Simulation summary

Formula & Space group & Case & Functional & Remark & Result \\
\hline
MgLaYAg & P4mm & - & SevenNet-0 (machine-learned potential) & - & formation enthalpy -0.21 eV per atom \\
Rb2PdHg2Cl8 & C2/m & substitutional S impurity at the Cl site (1-fold site), 1 in 16 & DFT (PBEsol) & - & substitutional energy 1.77 eV \\
RuS & - & neutral Ru vacancy in a sheet, 36-atom cell & HSE06 hybrid DFT & doubtful & work function Φ 4.79 eV \\
Y6AlSb2 & P-62m & - & PET-OMAD-S (machine-learned potential) & - & formation enthalpy -0.68 eV per atom \\
YHSe2 & - & neutral Se vacancy (3-fold site) in a sheet, 32-atom cell & r2SCAN meta-GGA & doubtful & electron affinity 4.11 eV \\
ordered Al1.5Ga0.5TiO5 & Cm & - & MACE-MPA-0 (machine-learned potential) & - & polycrystalline shear wave velocity 4.551 km/s; elastic Debye temperature θD 685.2 K \\
MnNiZn6 & P4/mmm & - & PET-OMat-S (machine-learned potential) & - & incompressibility 57 GPa \\
zinc metasilicate (ZnSiO3) & Pnc2 & (010) slab, 14.4 Å film & HSE06 hybrid DFT & - & electron affinity 3.11 eV \\
Nb3S4 & P6_3/m & substitutional Ag impurity at the Nb site, 1 in 12 & DFT (PBEsol) & - & substitutional energy 3.26 eV \\
GdCuGe & P6_3/mmc & (11-20) slab, 8.4 Å film & DFT (PBEsol) & - & γ_surf 1.62 J/m² \\
SrMg5Te5Se & Cm & - & WC & doubtful: it includes the strain energy of another functional's geometry & energy relative to the composition-weighted average of SrMg5Te6 and SrMg5Se6 in their C2/m forms 11.31 meV atom⁻¹ \\
Ba4PI5 & C2/m & (100) slab, 10.1 Å film & PET-OMAD-S (machine-learned potential) & - & γ_surf 0.07 J/m² \\
Cu4Ge & I4/m & - & WC & - & volume per atom 12.1 Å³ per atom \\
VCu4Ru4 & I4/mmm & - & r2SCAN+D3(BJ)-ATM & - & density of states N(E) averaged over approximately EF ± 0.4 eV 0.862 states/eV per atom \\
Pb6Se3STe2 & C2 & - & HSE06 hybrid DFT & - & density 7.979 g/cm3; average nearest-neighbor distance 3.050 Å; a 7.675 Å; cell length b 13.27 Å; c-axis lattice parameter 7.678 Å; angle β between the conventional lattice vectors a and c 109.9 deg \\
MoCu & P4/mmm & - & MS1 & - & formation enthalpy 0.24 eV per atom \\
ScMo5 & Cmmm & - & DFT-LDA & - & density of states N(E) averaged over approximately EF ± 0.2 eV 0.595 states/eV per atom \\
BeGaAlSe4 & I-4 & substitutional In impurity at the Al site, 1 in 8 & DFT (PBEsol) & - & substitutional energy 0.87 eV \\
ScInS2 & P6_3/mmc & - & HSE06 hybrid DFT & - & theoretical bandgap energy 0.94 eV \\
Fe5Co3 & R-3m & - & GAM & - & density of states N(E) averaged over approximately EF ± 0.4 eV 0.477 states/eV per atom; near-EF spin polarization -42.68 %; largest local spin magnetic moment μ_spin 2.883 μ_B \\
NbMo2Se6 & - & neutral Se vacancy (next to 1 Mo and 2 Nb) in a sheet, 27-atom cell, from the pure elements & HSE06 hybrid DFT & doubtful: it includes the strain energy of another functional's geometry & E_form 3.12 eV \\
HfRhNiSn & F-43m & - & r2SCAN+rVV10 & - & formation enthalpy -0.64 eV per atom \\
Ta2WC3 & I4/mmm & (110) surface, 8.8 Å film & r2SCAN+rVV10 & - & theoretical bandgap energy 0.00 eV \\
Ga6AlBN4As4 & P1 & - & r2SCAN meta-GGA & - & volume per atom 15.6 Å³ per atom \\